DFT results

BiFO₂Pb (P2₁/m)
functional: HSE06
calculated widest gap near the Fermi level: 3.250 eV
calculated gap between filled and empty levels: 3.250 eV